Task: estimate the r2SCAN result for a substitutional Mn impurity at the Fe site (site 1 of 3) in trigonal Fe3Co2Ni3 (space group P3m1) (doped with 8.33% manganese).
Answer: near-Fermi-level density of states (DOS, window half-width ≈ 0.4 eV) 0.892 states/eV per atom, spin polarization around the Fermi energy -72.14 %, M_tot per cell 57.86 Bohr magnetons and maximum local spin moment 3.484 Bohr magnetons

Task: estimate the r2SCAN result for SrSiAs2O8 (space group C2/m).
Answer: V/N 12.5 A^3/atom

Task: estimate the PBEsol result for a neutral vanadium vacancy in orthorhombic BaAg2VS4 (space group I222) (supercell size: 32 atoms).
Answer: avg. 1NN radial relaxation around the defect (+ outward, − inward) -0.102 Å and maximum change in position of a host atom 0.469 Å

Q: What does LDA give for a neutral native Cs interstitial in monoclinic CsC2O2 (space group C2/m) (supercell size: 40 atoms)?
A: The M_tot per cell is 0.977 Bohr magnetons and the maximum local spin moment is 0.070 Bohr magnetons.

Q: What does r2SCAN give for the (11-20) surface of SrNiGe2 (space group R-3m) (8.0 Å film)?
A: The ⟨d_NN⟩ is 2.585 Å, the extent of the slab's atomic coordinates along the surface normal is 6.407 Å and the smallest interatomic separation is 2.370 Å.

Task: estimate the HSE06 result for a substitutional Te impurity at the Zn site (6-fold site) in tetragonal Zn2TiO4 (space group P4_322) (1 in every 8 substituted).
Answer: substitutional energy 5.49 eV

Q: What does HISS give for an atomically thin sheet of trigonal YSiTe3 (space group P-31m) (2-layer slab)?
A: The m_e* is 0.32 m_e.

Task: estimate the r2SCAN result for a substitutional Al impurity at the Ge site in orthorhombic TiCoGe (space group Pnma) (1 in every 8 substituted).
Answer: near-Fermi-level density of states (DOS, window half-width ≈ 0.4 eV) 0.690 states/eV per atom

Q: What does HSE06 give for a (11-20)-oriented trigonal Ba2MgSn6 surface (space group P-3m1) (13.9 Å slab)?
A: The near-Fermi-level density of states (DOS, window half-width ≈ 0.2 eV) is 0.344 states/eV per atom.

Q: What does HSE06 give for a (1 0 0)-oriented tetragonal BaPt4Si4 surface (space group I4/m) (16.9 Å slab)?
A: The near-Fermi-level density of states (DOS, window half-width ≈ 0.2 eV) is 0.223 states/eV per atom.

Q: What does r2SCAN give for a substitutional Ga impurity at the Al site (site 1 of 3) in tetragonal CuAl5 (space group P4/mmm) (1 in every 20 substituted)?
A: The a is 2.790 Å, the lattice parameter c is 11.64 Å, the mean dopant–neighbour distance over the 12 closest atoms is 2.841 Å and the change in cell volume per atom is 0.110 %.

Task: estimate the SCAN+rVV10 result for Ba substituting for Y in YAgSe2 (space group P-421m) (12.5% Ba).
Answer: theoretical largest gap near E_F 1.270 eV and theoretical energy gap between occupied and unoccupied states 0.000 eV

Q: What does r2SCAN give for tetragonal In4AlP4As (space group I-4m2) (remark: without LO-TO splitting)?
A: The highest optical phonon frequency at Γ is 408 cm-1.

Task: estimate the r2SCAN result for a substitutional Sb impurity at the P site in tetragonal BSi2P (space group I-42d) (1 in every 16 substituted).
Answer: a 4.990 Å, lattice parameter c 9.899 Å, mean dopant–neighbour distance over the 4 closest atoms 2.482 Å and change in cell volume per atom 1.316 %

Q: What does HSE06 give for hexagonal Ca3InO (space group P6_3/mmc)?
A: The near-Fermi-level density of states (DOS, window half-width ≈ 0.2 eV) is 0.648 states/eV per atom.

Q: What does vdW-DF3-opt1 give for a neutral Ti vacancy (next to 2 C and 4 N) in orthorhombic Ti3NbC2N2 (space group Cmmm) (supercell size: 32 atoms)?
A: The near-Fermi-level density of states (DOS, window half-width ≈ 0.4 eV) is 0.303 states/eV per atom.

Task: estimate the HSE06 result for tetragonal BeGeSb2 (space group I-42d).
Answer: theoretical largest gap near E_F 0.519 eV and theoretical energy gap between occupied and unoccupied states 0.519 eV

Task: estimate the PBEsol+SOC result for the (100) surface of UBC (space group Cmcm) (9.0 Å film).
Answer: near-Fermi-level density of states (DOS, window half-width ≈ 0.2 eV) 1.564 states/eV per atom

Q: What does r2SCAN give for a (1 1 0)-oriented tetragonal LiTlSe2 surface (space group I-42d) (8.4 Å slab)?
A: The theoretical direct gap E_g,dir is 1.546 eV.

Task: estimate the r2SCAN result for a (11-20)-oriented trigonal MgYCuP2 surface (space group P3m1) (8.0 Å slab).
Answer: surface energy 1.12 J/m2

Q: What does PBEsol+DMFT give for H substituting for F (next to 2 Ni and 1 Zn) in SrNi2ZnF8 (space group Cmmm) (1 in 32)?
A: The largest paramagnetic-state d-shell local moment at long times is 1.941 Bohr magnetons and the maximum equal-time d-shell moment is 1.956 Bohr magnetons.

Q: What does r2SCAN give for a (1 0 0)-oriented tetragonal Rb2CuAuCl6 surface (space group I4/mmm) (7.0 Å slab)?
A: The CBM depth below vacuum is 5.23 eV.

Q: What does r2SCAN give for a neutral Bi interstitial in Ti6Bi2N (space group P-3m1) (27-atom cell)?
A: The near-Fermi-level density of states (DOS, window half-width ≈ 0.4 eV) is 0.775 states/eV per atom.

Q: What does PBEsol give for the (100) surface of BeZnSe2 (space group Pmn21) (9.5 Å film)?
A: The surface energy is 0.47 J/m2.

Q: What does BEEF-vdW give for monoclinic FePd6Zn5 (space group C2/m) (remark: doubtful: it includes the strain energy of another functional's geometry)?
A: The ΔE_f is -0.43 eV per atom.

Task: estimate the LDA result for a substitutional Sb impurity at the Ti site (site 3 of 3) in monoclinic PbTi3O7 (space group P2_1/m) (1 in every 12 substituted).
Answer: theoretical largest gap near E_F 1.983 eV and theoretical energy gap between occupied and unoccupied states 0.037 eV

Q: What does PBEsol+D3(BJ) give for monoclinic In2Ga2SSe3 (space group Pm)?
A: The theoretical direct gap E_g,dir is 0.689 eV.

Task: estimate the r2SCAN result for a (1 0 0)-oriented tetragonal Ag2ZnSiO4 surface (space group I-4) (7.4 Å slab).
Answer: theoretical direct gap E_g,dir 1.160 eV

Q: What does HSE06 give for a substitutional Ni impurity at the Pt site in monoclinic MoPt4 (space group C2/m) (1 in every 24 substituted)?
A: The near-Fermi-level density of states (DOS, window half-width ≈ 0.4 eV) is 0.654 states/eV per atom.

Task: estimate the r2SCAN result for monoclinic AgCd2GaS2Se2 (space group Pm).
Answer: a 6.832 Å, b lattice parameter 4.084 Å and lattice parameter c 7.293 Å

Q: What does r2SCAN give for P substituting for S (site 2 of 3) in Sr2ZnS3 (space group Pnma) (1 in 24)?
A: The M_tot per cell is 1 Bohr magnetons and the maximum local spin moment is 0.408 Bohr magnetons.

Task: estimate the BEEF-vdW result for Fe substituting for Pt in Ti3Rh2Pt2 (space group C2/m) (1 in 8).
Answer: near-Fermi-level density of states (DOS, window half-width ≈ 0.4 eV) 0.824 states/eV per atom